Simulation summary

revPBE gives InAlGa2O6 (R3) (remark: doubtful: it includes the strain energy of another functional's geometry) a ΔEf of -1.83 eV atom⁻¹.
revPBE gives rhombohedral Al4CuPt3 (R3, No. 146) (remark: doubtful: it includes the strain energy of another functional's geometry) a ΔEf of -0.85 eV atom⁻¹.
MACE-MPA-0 (machine-learned potential) predicts that monoclinic CoNiRu2Si8 (C2/m, No. 12) has a ΔEf of -0.38 eV atom⁻¹.
PBEsol predicts that TaNbN (P3m1) has a ΔEf of -0.97 eV atom⁻¹.
PET-MAD-S 1.6 (machine-learned potential) gives orthorhombic MoSiTi (Ima2, No. 46) a ΔEf of -0.60 eV atom⁻¹.
LDA gives ZrPtS2Te2 (Pm) (remark: doubtful: it includes the strain energy of another functional's geometry) a ΔEf of -0.79 eV atom⁻¹.
MACE-MPA-0 (machine-learned potential) gives monoclinic AlGa3N3P3Sc2 (Cm, No. 8) a ΔEf of -0.80 eV atom⁻¹.
PBE+D3(BJ) gives monoclinic MoS6W2 (Cm, No. 8) a ΔEf of -0.98 eV atom⁻¹.
r²SCAN+rVV10 predicts that monoclinic AlGa3In2P6 (Cm, No. 8) (remark: doubtful: it includes the strain energy of another functional's geometry) has a ΔEf of -0.46 eV atom⁻¹.
PET-OMat-S+D3(BJ) (machine-learned potential) gives rhombohedral BiC2Nb (R3m, No. 160) a ΔEf of 0.84 eV atom⁻¹.
MS2 predicts that rhombohedral ordered Ge0.75Si0.25 (R3m, No. 160) (remark: doubtful: it includes the strain energy of another functional's geometry) has a ΔEf of 0.03 eV atom⁻¹.
PBE predicts that cubic Al3CuSc4 (Im-3m, No. 229) has a ΔEf of -0.40 eV atom⁻¹.
LDA predicts that Au2WS4 (P-42m) (remark: doubtful: it includes the strain energy of another functional's geometry) has a ΔEf of -0.28 eV atom⁻¹.
PET-OMAD-S (machine-learned potential) gives a sheet of MoSe2TaTe2 a ΔEf of -0.54 eV atom⁻¹.
SevenNet-0 (machine-learned potential) gives monoclinic CoRh (C2/m, No. 12) a ΔEf of 0.02 eV atom⁻¹.
PBE+D3(BJ) predicts that monoclinic HfPtS4 (P2/m, No. 10) has a ΔEf of -0.99 eV atom⁻¹.
MACE-MPA-0 (machine-learned potential) gives corundum-type titanium sesquioxide (R-3c, No. 167) a ΔEf of -3.03 eV atom⁻¹. Measurements on it find a formation enthalpy of -1518 kJ/mol, or -3.147 eV/atom (298 K).
PBEsol gives wurtzite-derived MoN4Zn3 a ΔEf of -0.27 eV atom⁻¹.
r²SCAN+rVV10 gives a sheet of rhombohedral PtTe (R-3m, No. 166) (1 layer thick) a ΔEf of -0.24 eV atom⁻¹.
PBE gives monoclinic FeS2Se2Ti2 (C2/m, No. 12) (remark: doubtful: it includes the strain energy of another functional's geometry) a ΔEf of -0.98 eV atom⁻¹.
PBEsol predicts that SrGaAl (P-6m2) has a ΔEf of -0.36 eV atom⁻¹.
PET-OMat-S (machine-learned potential) predicts that monoclinic ordered Al0.5In0.5N (Cm, No. 8) has a ΔEf of -0.69 eV atom⁻¹.
r2SCAN predicts that tetragonal NbRu6Ti5 (I4/mmm, No. 139) has a ΔEf of -0.76 eV atom⁻¹.
PBE gives a sheet of HfPt2S8Sn (remark: doubtful: it includes the strain energy of another functional's geometry) a ΔEf of -0.62 eV atom⁻¹.